* C5ScTa5 [C2/m, monoclinic]: r²SCAN bulk modulus K 279 GPa
* SbTe4Y5 [I4/mmm, tetragonal]: r²SCAN bulk modulus K 61 GPa
* S4Sn3Sr [R-3m, rhombohedral]: r²SCAN bulk modulus K 57 GPa
* FeN2Zr4 [Cmcm, orthorhombic]: r²SCAN bulk modulus K 174 GPa
* GaIrTi6 [Pm-3, cubic]: LDA bulk modulus K 159 GPa
* InLiMgO3 [Imm2, orthorhombic]: r2SCAN+rVV10 bulk modulus K 143 GPa
* Al3BP4 [P-43m, cubic]: r²SCAN bulk modulus K 102 GPa
* In2N4SiZn [I-42m, tetragonal]: r²SCAN bulk modulus K 169 GPa
* CuNiS2 [Cmc2_1, orthorhombic]: r²SCAN bulk modulus K 88 GPa
* La2O4Pt [Cmce, orthorhombic]: r²SCAN bulk modulus K 142 GPa
* Rh4SbZn3 [Im-3m, cubic]: r²SCAN bulk modulus K 196 GPa
* Ni3Zn4 [P6_3/m, hexagonal]: r²SCAN bulk modulus K 151 GPa
* CuPS [Pnma]: r2SCAN+rVV10 bulk modulus K 93 GPa
* MgSTeZn [P3m1, trigonal]: r²SCAN bulk modulus K 52 GPa
* BFeMn [C2/m, monoclinic]: r²SCAN bulk modulus K 181 GPa
* HgI3Li [Cmc2_1, orthorhombic]: r2SCAN+rVV10 bulk modulus K 15 GPa
* B6InNi2Y4 [R-3m, rhombohedral]: r²SCAN bulk modulus K 112 GPa
* NaWO3 [Pm-3m]: r²SCAN bulk modulus K 231 GPa
* Sb4Te2Se [R-3m]: r2SCAN+D4 bulk modulus K 29 GPa
* CoAl4 [Cmmm]: r²SCAN bulk modulus K 118 GPa
* ordered Mg0.2Hg0.8Te [I-4m2, tetragonal]: r²SCAN bulk modulus K 39 GPa
* Mg2Pd3Sb [P-3m1, trigonal]: r²SCAN bulk modulus K 115 GPa
* Fe2Ge3Mn3O12 [Ia-3d, cubic]: r2SCAN+U bulk modulus K 145 GPa
* AlCoFe2 [Pmmm, orthorhombic]: r²SCAN bulk modulus K 162 GPa